Computed values

formula; space group; case; functional; remark; E − E_rutile [meV atom⁻¹]
beta-cristobalite SiO2; I-42d; -; rSCAN; doubtful: it includes the strain energy of another functional's geometry; -117.6
rutile SnO2; P42/mnm; started as Pnnm; MS2; -; 0.000
tetragonal GeO2; I41/amd; -; DFT-LDA; -; 92.31